Relaxed structures from a DFT study of SiH2Cl2 adsorbed on Ni/Si-terminated NiSi(111) precovered with 1.7 CH2CHCH2 per nm²

They can include metastable forms and reference structures, such as a clean host or a free molecule. Learned potentials proposed many of the starting structures, and made any amorphous part.

A slab (C6Cl2H12Ni42Si49), relaxed in rev-vdW-DF2 with the first 51 atoms held:
111
Lattice="12.2077 0 0 -3.6401 9.4845 0 0 0 27.5" pbc="T T F"
Si 10.925 0.632 6
Si 5.643 3.794 6
Si 0.36 6.955 6
Ni 10.224 2.833 6.214
Ni 4.942 5.995 6.214
Ni -0.341 9.156 6.214
Si 5.426 0.475 6.349
Si 0.144 3.637 6.349
Si 7.069 6.798 6.349
Si 1.746 1.488 6.425
Si 8.671 4.65 6.425
Si 3.389 7.811 6.425
Ni 3.874 2.291 6.56
Ni -1.409 5.453 6.56
Ni 5.516 8.614 6.56
Si 8.455 1.331 6.774
Si 3.172 4.492 6.774
Si -2.11 7.654 6.774
Ni 6.365 2.25 7.511
Ni 1.083 5.412 7.511
Ni 8.008 8.573 7.511
Ni -0.119 1.743 7.78
Ni 6.806 4.905 7.78
Ni 1.523 8.066 7.78
Si 9.998 2.662 8.517
Si 4.716 5.824 8.517
Si -0.567 8.985 8.517
Ni 2.372 1.702 8.731
Ni 9.297 4.863 8.731
Ni 4.015 8.025 8.731
Si 6.102 0.357 8.942
Si 4.499 2.505 8.866
Si 0.82 3.518 8.942
Si -0.783 5.667 8.866
Si 7.745 6.68 8.942
Si 6.142 8.828 8.866
Ni 8.229 1.16 9.077
Ni 2.947 4.321 9.077
Ni -2.336 7.483 9.077
Si 0.603 0.2 9.291
Si 7.528 3.361 9.291
Si 2.246 6.522 9.291
Ni 10.721 1.119 10.028
Ni 5.438 4.28 10.028
Ni 0.156 7.441 10.028
Ni 4.236 0.612 10.296
Ni -1.046 3.773 10.296
Ni 5.879 6.934 10.296
Si 2.147 1.531 11.033
Si 9.072 4.692 11.033
Si 3.789 7.854 11.033
Ni 1.44 3.724 11.237
Ni 8.364 6.904 11.231
Ni 6.729 0.581 11.268
Si 8.879 1.339 11.429
Si 5.175 2.384 11.425
Si 3.571 4.497 11.43
Si -1.714 7.663 11.424
Si -0.092 5.535 11.472
Si 6.841 8.697 11.497
Ni 0.402 0.019 11.596
Ni 7.323 3.164 11.577
Ni 2.062 6.338 11.572
Si 6.659 5.396 11.728
Si 1.351 8.558 11.713
Si -0.327 2.233 11.775
Ni 9.765 3.142 12.552
Ni 4.498 6.244 12.583
Ni -0.843 9.417 12.597
Ni 3.304 2.587 12.818
Ni -1.973 5.787 12.848
Ni 4.94 8.904 12.839
Ni 5.759 2.413 13.635
Si 1.299 3.391 13.632
Si 8.208 6.638 13.647
Si 6.52 0.195 13.652
Ni 0.606 5.681 13.677
Ni 7.433 8.869 13.733
Ni 1.107 8.2 13.841
Ni 6.532 4.953 13.861
Si 0.999 0.397 14.048
Si 9.5 1.192 14.029
Ni -0.586 1.96 13.957
Si 7.868 3.105 13.957
Si 4.365 4.247 14.03
Si 2.725 6.708 14.034
Si -0.973 7.409 14.108
Si -1.016 4.165 14.153
Si 5.831 7.225 14.239
Si 4.097 0.928 14.257
C 1.866 0.054 15.783
C 3.761 4.828 15.774
C 3.589 6.356 15.763
C -1.594 8.013 15.835
C 3.181 0.836 15.947
C 4.914 7.117 15.928
H 2.809 4.334 16.022
H -2.543 7.516 16.086
H 4.726 8.161 16.235
H 2.973 1.876 16.25
H 1.139 0.385 16.548
H 4.515 4.51 16.519
H 2.875 6.673 16.546
H -0.845 7.714 16.591
H 3.818 0.383 16.727
H 5.547 6.649 16.702
Cl 9.331 4.451 17.125
H 11.304 2.326 17.229
Cl 0.406 4.855 17.779
Si -1.203 3.581 17.959
H 10.738 3.386 19.404

A slab (C6Cl2H12Ni42Si49), relaxed in rev-vdW-DF2 with the first 51 atoms held:
111
Lattice="12.2077 0 0 -3.6401 9.4845 0 0 0 27.5" pbc="T T F"
Si 10.925 0.632 6
Si 5.643 3.794 6
Si 0.36 6.955 6
Ni 10.224 2.833 6.214
Ni 4.942 5.995 6.214
Ni -0.341 9.156 6.214
Si 5.426 0.475 6.349
Si 0.144 3.637 6.349
Si 7.069 6.798 6.349
Si 1.746 1.488 6.425
Si 8.671 4.65 6.425
Si 3.389 7.811 6.425
Ni 3.874 2.291 6.56
Ni -1.409 5.453 6.56
Ni 5.516 8.614 6.56
Si 8.455 1.331 6.774
Si 3.172 4.492 6.774
Si -2.11 7.654 6.774
Ni 6.365 2.25 7.511
Ni 1.083 5.412 7.511
Ni 8.008 8.573 7.511
Ni -0.119 1.743 7.78
Ni 6.806 4.905 7.78
Ni 1.523 8.066 7.78
Si 9.998 2.662 8.517
Si 4.716 5.824 8.517
Si -0.567 8.985 8.517
Ni 2.372 1.702 8.731
Ni 9.297 4.863 8.731
Ni 4.015 8.025 8.731
Si 6.102 0.357 8.942
Si 4.499 2.505 8.866
Si 0.82 3.518 8.942
Si -0.783 5.667 8.866
Si 7.745 6.68 8.942
Si 6.142 8.828 8.866
Ni 8.229 1.16 9.077
Ni 2.947 4.321 9.077
Ni -2.336 7.483 9.077
Si 0.603 0.2 9.291
Si 7.528 3.361 9.291
Si 2.246 6.522 9.291
Ni 10.721 1.119 10.028
Ni 5.438 4.28 10.028
Ni 0.156 7.441 10.028
Ni 4.236 0.612 10.296
Ni -1.046 3.773 10.296
Ni 5.879 6.934 10.296
Si 2.147 1.531 11.033
Si 9.072 4.692 11.033
Si 3.789 7.854 11.033
Ni 1.441 3.723 11.233
Ni 8.365 6.904 11.232
Ni 6.729 0.581 11.266
Si 8.878 1.342 11.427
Si 5.173 2.384 11.423
Si 3.57 4.499 11.429
Si -1.713 7.659 11.428
Si -0.092 5.53 11.481
Si 6.841 8.697 11.496
Ni 0.403 0.019 11.596
Ni 7.322 3.163 11.572
Ni 2.061 6.338 11.574
Si 6.659 5.396 11.727
Si 1.351 8.558 11.713
Si -0.328 2.234 11.776
Ni 9.769 3.144 12.552
Ni 4.496 6.245 12.584
Ni -0.842 9.417 12.597
Ni 3.3 2.589 12.819
Ni 4.939 8.906 12.839
Ni -1.972 5.78 12.859
Ni 5.757 2.416 13.628
Si 1.292 3.396 13.627
Si 8.204 6.636 13.645
Si 6.52 0.199 13.651
Ni 0.603 5.682 13.69
Ni 7.434 8.87 13.731
Ni 1.108 8.202 13.841
Si 7.867 3.112 13.94
Ni 6.524 4.956 13.859
Si 1.001 0.404 14.048
Si 9.499 1.196 14.016
Ni -0.586 1.963 13.956
Si 4.36 4.245 14.034
Si 2.723 6.707 14.039
Si -0.972 7.412 14.104
Si -1.021 4.165 14.198
Si 5.83 7.228 14.238
Si 4.1 0.93 14.255
C 1.869 0.057 15.783
C 3.76 4.829 15.78
C 3.592 6.358 15.767
C -1.597 8.015 15.831
C 3.188 0.833 15.947
C 4.92 7.117 15.929
H 2.805 4.338 16.028
H -2.55 7.521 16.077
H 4.731 8.158 16.242
H 2.985 1.872 16.257
H 1.145 0.39 16.548
H 4.513 4.508 16.524
H 2.881 6.68 16.55
H -0.849 7.713 16.587
H 3.825 0.374 16.723
H 5.555 6.643 16.699
H 9.871 1.404 17.175
Cl 8.796 4.092 17.301
Cl 6.99 1.237 17.434
Si 8.794 2.12 17.9
H 8.946 2.096 19.375

A slab (C6Cl2H12Ni42Si49), relaxed in rev-vdW-DF2 with the first 51 atoms held:
111
Lattice="12.2077 0 0 -3.6401 9.4845 0 0 0 27.5" pbc="T T F"
Si 10.925 0.632 6
Si 5.643 3.794 6
Si 0.36 6.955 6
Ni 10.224 2.833 6.214
Ni 4.942 5.995 6.214
Ni -0.341 9.156 6.214
Si 5.426 0.475 6.349
Si 0.144 3.637 6.349
Si 7.069 6.798 6.349
Si 1.746 1.488 6.425
Si 8.671 4.65 6.425
Si 3.389 7.811 6.425
Ni 3.874 2.291 6.56
Ni -1.409 5.453 6.56
Ni 5.516 8.614 6.56
Si 8.455 1.331 6.774
Si 3.172 4.492 6.774
Si -2.11 7.654 6.774
Ni 6.365 2.25 7.511
Ni 1.083 5.412 7.511
Ni 8.008 8.573 7.511
Ni -0.119 1.743 7.78
Ni 6.806 4.905 7.78
Ni 1.523 8.066 7.78
Si 9.998 2.662 8.517
Si 4.716 5.824 8.517
Si -0.567 8.985 8.517
Ni 2.372 1.702 8.731
Ni 9.297 4.863 8.731
Ni 4.015 8.025 8.731
Si 6.102 0.357 8.942
Si 4.499 2.505 8.866
Si 0.82 3.518 8.942
Si -0.783 5.667 8.866
Si 7.745 6.68 8.942
Si 6.142 8.828 8.866
Ni 8.229 1.16 9.077
Ni 2.947 4.321 9.077
Ni -2.336 7.483 9.077
Si 0.603 0.2 9.291
Si 7.528 3.361 9.291
Si 2.246 6.522 9.291
Ni 10.721 1.119 10.028
Ni 5.438 4.28 10.028
Ni 0.156 7.441 10.028
Ni 4.236 0.612 10.296
Ni -1.046 3.773 10.296
Ni 5.879 6.934 10.296
Si 2.147 1.531 11.033
Si 9.072 4.692 11.033
Si 3.789 7.854 11.033
Ni 1.442 3.723 11.23
Ni 8.365 6.904 11.231
Ni 6.729 0.58 11.263
Si 8.877 1.343 11.425
Si 5.174 2.385 11.426
Si 3.571 4.499 11.43
Si -1.713 7.66 11.427
Si -0.092 5.529 11.483
Si 6.841 8.697 11.495
Ni 0.403 0.02 11.595
Ni 7.322 3.166 11.575
Ni 2.06 6.338 11.573
Si 6.658 5.396 11.73
Si 1.351 8.558 11.713
Si -0.328 2.236 11.776
Ni 9.769 3.145 12.552
Ni 4.496 6.246 12.584
Ni -0.844 9.419 12.598
Ni 3.298 2.591 12.82
Ni 4.938 8.904 12.837
Ni -1.972 5.781 12.858
Si 6.52 0.201 13.649
Ni 5.757 2.419 13.632
Si 1.286 3.401 13.623
Si 8.204 6.639 13.644
Ni 0.599 5.685 13.69
Ni 7.434 8.871 13.727
Ni 1.106 8.206 13.842
Si 7.869 3.115 13.948
Ni 6.526 4.957 13.863
Si 0.999 0.407 14.049
Si 9.499 1.193 14.009
Ni -0.587 1.966 13.954
Si 4.359 4.248 14.034
Si 2.721 6.712 14.037
Si -0.975 7.414 14.105
Si -1.028 4.169 14.211
Si 5.828 7.229 14.241
Si 4.097 0.933 14.257
C 1.866 0.061 15.783
C 3.751 4.831 15.777
C 3.587 6.36 15.764
C -1.6 8.02 15.831
C 3.184 0.836 15.948
C 4.915 7.117 15.929
H 2.795 4.342 16.02
H -2.553 7.526 16.076
H 4.73 8.157 16.244
H 2.981 1.875 16.259
H 1.14 0.395 16.547
H 4.5 4.508 16.524
H 2.877 6.684 16.547
H -0.853 7.718 16.587
H 3.821 0.377 16.725
H 5.548 6.645 16.701
H 9.024 3.097 16.848
Cl 6.982 1.106 17.395
Cl 10.293 0.678 17.83
Si 8.758 2.047 17.863
H 8.64 2.575 19.243

A slab (C6Cl2H12Ni42Si49), relaxed in rev-vdW-DF2 with the first 51 atoms held:
111
Lattice="12.2077 0 0 -3.6401 9.4845 0 0 0 27.5" pbc="T T F"
Si 10.925 0.632 6
Si 5.643 3.794 6
Si 0.36 6.955 6
Ni 10.224 2.833 6.214
Ni 4.942 5.995 6.214
Ni -0.341 9.156 6.214
Si 5.426 0.475 6.349
Si 0.144 3.637 6.349
Si 7.069 6.798 6.349
Si 1.746 1.488 6.425
Si 8.671 4.65 6.425
Si 3.389 7.811 6.425
Ni 3.874 2.291 6.56
Ni -1.409 5.453 6.56
Ni 5.516 8.614 6.56
Si 8.455 1.331 6.774
Si 3.172 4.492 6.774
Si -2.11 7.654 6.774
Ni 6.365 2.25 7.511
Ni 1.083 5.412 7.511
Ni 8.008 8.573 7.511
Ni -0.119 1.743 7.78
Ni 6.806 4.905 7.78
Ni 1.523 8.066 7.78
Si 9.998 2.662 8.517
Si 4.716 5.824 8.517
Si -0.567 8.985 8.517
Ni 2.372 1.702 8.731
Ni 9.297 4.863 8.731
Ni 4.015 8.025 8.731
Si 6.102 0.357 8.942
Si 4.499 2.505 8.866
Si 0.82 3.518 8.942
Si -0.783 5.667 8.866
Si 7.745 6.68 8.942
Si 6.142 8.828 8.866
Ni 8.229 1.16 9.077
Ni 2.947 4.321 9.077
Ni -2.336 7.483 9.077
Si 0.603 0.2 9.291
Si 7.528 3.361 9.291
Si 2.246 6.522 9.291
Ni 10.721 1.119 10.028
Ni 5.438 4.28 10.028
Ni 0.156 7.441 10.028
Ni 4.236 0.612 10.296
Ni -1.046 3.773 10.296
Ni 5.879 6.934 10.296
Si 2.147 1.531 11.033
Si 9.072 4.692 11.033
Si 3.789 7.854 11.033
Ni 6.721 0.58 11.233
Ni 8.365 6.887 11.237
Ni 1.447 3.742 11.265
Si 8.85 1.339 11.425
Si 3.596 4.5 11.429
Si -0.108 5.545 11.427
Si -1.711 7.659 11.43
Si 5.198 2.374 11.497
Si 6.832 8.696 11.471
Ni 0.419 0.014 11.572
Ni 7.327 3.18 11.597
Ni 2.039 6.326 11.577
Si -0.291 2.235 11.711
Si 1.376 8.557 11.733
Si 6.599 5.394 11.772
Ni 9.722 3.095 12.595
Ni 4.484 6.302 12.552
Ni -0.784 9.407 12.582
Ni 3.296 2.583 12.838
Ni -1.979 5.752 12.819
Ni 4.951 8.946 12.851
Si 1.236 3.361 13.649
Ni 0.474 5.579 13.64
Si 8.223 6.548 13.63
Si 6.562 0.314 13.65
Ni 5.788 2.545 13.733
Ni 7.529 8.842 13.676
Ni -0.539 1.883 13.837
Si 2.587 6.268 13.949
Ni 1.247 8.117 13.871
Si 1.076 0.39 14.021
Si 7.923 3.556 14.047
Si 4.218 4.353 14.03
Ni 6.341 5.119 13.951
Si -0.921 7.413 14.037
Si 9.593 1.087 14.102
Si 4.182 0.905 14.244
Si 5.914 7.324 14.154
Si -1.187 4.092 14.256
C 1.924 0.047 15.755
C 8.973 1.688 15.827
C 8.791 3.212 15.781
C -1.547 8.003 15.773
C 3.244 0.815 15.923
C 10.105 3.995 15.946
H -2.505 7.514 16.009
H 8.023 1.192 16.077
H 3.047 1.862 16.21
H 9.896 5.034 16.253
H 1.204 0.367 16.53
H 8.063 3.539 16.546
H -0.808 7.684 16.532
H 9.72 1.387 16.584
H 3.867 0.369 16.715
H 10.743 3.54 16.724
H 1.574 7.628 16.854
Cl 4.41 7.22 17.235
Si 2.577 7.857 17.924
Cl 6.29 0.391 18.328
H 2.279 7.142 19.188

A slab (C6Cl2H12Ni42Si49), relaxed in rev-vdW-DF2 with the first 51 atoms held:
111
Lattice="12.2077 0 0 -3.6401 9.4845 0 0 0 27.5" pbc="T T F"
Si 10.925 0.632 6
Si 5.643 3.794 6
Si 0.36 6.955 6
Ni 10.224 2.833 6.214
Ni 4.942 5.995 6.214
Ni -0.341 9.156 6.214
Si 5.426 0.475 6.349
Si 0.144 3.637 6.349
Si 7.069 6.798 6.349
Si 1.746 1.488 6.425
Si 8.671 4.65 6.425
Si 3.389 7.811 6.425
Ni 3.874 2.291 6.56
Ni -1.409 5.453 6.56
Ni 5.516 8.614 6.56
Si 8.455 1.331 6.774
Si 3.172 4.492 6.774
Si -2.11 7.654 6.774
Ni 6.365 2.25 7.511
Ni 1.083 5.412 7.511
Ni 8.008 8.573 7.511
Ni -0.119 1.743 7.78
Ni 6.806 4.905 7.78
Ni 1.523 8.066 7.78
Si 9.998 2.662 8.517
Si 4.716 5.824 8.517
Si -0.567 8.985 8.517
Ni 2.372 1.702 8.731
Ni 9.297 4.863 8.731
Ni 4.015 8.025 8.731
Si 6.102 0.357 8.942
Si 4.499 2.505 8.866
Si 0.82 3.518 8.942
Si -0.783 5.667 8.866
Si 7.745 6.68 8.942
Si 6.142 8.828 8.866
Ni 8.229 1.16 9.077
Ni 2.947 4.321 9.077
Ni -2.336 7.483 9.077
Si 0.603 0.2 9.291
Si 7.528 3.361 9.291
Si 2.246 6.522 9.291
Ni 10.721 1.119 10.028
Ni 5.438 4.28 10.028
Ni 0.156 7.441 10.028
Ni 4.236 0.612 10.296
Ni -1.046 3.773 10.296
Ni 5.879 6.934 10.296
Si 2.147 1.531 11.033
Si 9.072 4.692 11.033
Si 3.789 7.854 11.033
Ni 6.723 0.581 11.232
Ni 8.367 6.884 11.233
Ni 1.446 3.743 11.266
Si 8.852 1.336 11.428
Si 3.596 4.503 11.427
Si -0.11 5.546 11.423
Si -1.712 7.66 11.429
Si 5.199 2.374 11.496
Si 6.834 8.692 11.481
Ni 0.418 0.015 11.574
Ni 7.328 3.181 11.596
Ni 2.039 6.324 11.571
Si -0.291 2.235 11.713
Si 1.376 8.557 11.727
Si 6.597 5.395 11.776
Ni 9.723 3.094 12.597
Ni 4.487 6.306 12.552
Ni -0.787 9.406 12.584
Ni 3.297 2.583 12.838
Ni -1.983 5.751 12.819
Ni 4.954 8.941 12.859
Si 6.562 0.312 13.645
Ni 0.475 5.578 13.629
Si 8.217 6.558 13.627
Ni 5.792 2.547 13.73
Si 1.238 3.36 13.652
Ni 7.528 8.843 13.689
Ni -0.534 1.879 13.841
Si 2.585 6.274 13.939
Ni 1.241 8.117 13.859
Si 1.081 0.385 14.039
Si 7.927 3.566 14.049
Si 4.217 4.357 14.016
Ni 6.34 5.125 13.956
Si -0.922 7.407 14.034
Si 9.593 1.089 14.105
Si 4.188 0.905 14.238
Si 5.904 7.327 14.199
Si -1.182 4.091 14.256
C 1.95 0.035 15.767
C 8.969 1.693 15.831
C 8.795 3.218 15.783
C -1.523 7.991 15.78
C 3.278 0.794 15.929
C 10.114 3.994 15.947
H -2.478 7.501 16.028
H 8.017 1.199 16.077
H 3.09 1.835 16.242
H 9.911 5.034 16.257
H 1.239 0.358 16.55
H 8.071 3.552 16.548
H -0.77 7.67 16.524
H 9.717 1.391 16.587
H 3.913 0.32 16.699
H 10.752 3.536 16.724
H 4.634 4.669 17.169
Cl 3.495 7.33 17.289
Cl 1.76 4.435 17.446
Si 3.544 5.362 17.898
H 3.706 5.349 19.372

A slab (C6H10Ni42Si48), relaxed in rev-vdW-DF2 with the first 51 atoms held:
106
Lattice="12.2077 0 0 -3.6401 9.4845 0 0 0 27.5" pbc="T T F"
Si 10.925 0.632 6
Si 5.643 3.794 6
Si 0.36 6.955 6
Ni 10.224 2.833 6.214
Ni 4.942 5.995 6.214
Ni -0.341 9.156 6.214
Si 5.426 0.475 6.349
Si 0.144 3.637 6.349
Si 7.069 6.798 6.349
Si 1.746 1.488 6.425
Si 8.671 4.65 6.425
Si 3.389 7.811 6.425
Ni 3.874 2.291 6.56
Ni -1.409 5.453 6.56
Ni 5.516 8.614 6.56
Si 8.455 1.331 6.774
Si 3.172 4.492 6.774
Si -2.11 7.654 6.774
Ni 6.365 2.25 7.511
Ni 1.083 5.412 7.511
Ni 8.008 8.573 7.511
Ni -0.119 1.743 7.78
Ni 6.806 4.905 7.78
Ni 1.523 8.066 7.78
Si 9.998 2.662 8.517
Si 4.716 5.824 8.517
Si -0.567 8.985 8.517
Ni 2.372 1.702 8.731
Ni 9.297 4.863 8.731
Ni 4.015 8.025 8.731
Si 6.102 0.357 8.942
Si 4.499 2.505 8.866
Si 0.82 3.518 8.942
Si -0.783 5.667 8.866
Si 7.745 6.68 8.942
Si 6.142 8.828 8.866
Ni 8.229 1.16 9.077
Ni 2.947 4.321 9.077
Ni -2.336 7.483 9.077
Si 0.603 0.2 9.291
Si 7.528 3.361 9.291
Si 2.246 6.522 9.291
Ni 10.721 1.119 10.028
Ni 5.438 4.28 10.028
Ni 0.156 7.441 10.028
Ni 4.236 0.612 10.296
Ni -1.046 3.773 10.296
Ni 5.879 6.934 10.296
Si 2.147 1.531 11.033
Si 9.072 4.692 11.033
Si 3.789 7.854 11.033
Ni 1.441 3.723 11.232
Ni 8.365 6.904 11.23
Ni 6.73 0.581 11.265
Si 8.878 1.343 11.426
Si 5.175 2.384 11.427
Si 3.571 4.499 11.429
Si -1.714 7.66 11.426
Si -0.092 5.53 11.48
Si 6.841 8.697 11.496
Ni 0.402 0.02 11.595
Ni 7.323 3.166 11.579
Ni 2.061 6.338 11.573
Si 6.659 5.396 11.728
Si 1.351 8.558 11.712
Si -0.329 2.235 11.777
Ni 9.768 3.143 12.551
Ni 4.497 6.246 12.582
Ni -0.843 9.418 12.595
Ni 3.299 2.591 12.819
Ni 4.939 8.907 12.837
Ni -1.973 5.782 12.855
Si 6.519 0.201 13.649
Ni 5.758 2.418 13.636
Si 1.288 3.398 13.624
Si 8.205 6.642 13.643
Ni 0.601 5.685 13.686
Ni 7.431 8.873 13.73
Ni 1.105 8.206 13.839
Ni 6.529 4.956 13.862
Si 0.999 0.405 14.045
Si 9.499 1.198 14.021
Ni -0.587 1.966 13.956
Si 7.87 3.112 13.961
Si 4.361 4.25 14.032
Si 2.722 6.713 14.032
Si -0.975 7.413 14.101
Si -1.025 4.169 14.198
Si 5.83 7.228 14.237
Si 4.096 0.932 14.255
C 1.866 0.057 15.78
C 3.752 4.836 15.774
C 3.586 6.364 15.761
C -1.598 8.017 15.827
C 3.182 0.835 15.944
C 4.913 7.122 15.926
H 2.796 4.347 16.017
H -2.55 7.521 16.074
H 4.728 8.165 16.234
H 2.977 1.874 16.253
H 1.14 0.39 16.543
H 4.501 4.515 16.522
H 2.873 6.685 16.542
H -0.85 7.716 16.583
H 3.82 0.378 16.721
H 5.545 6.652 16.7
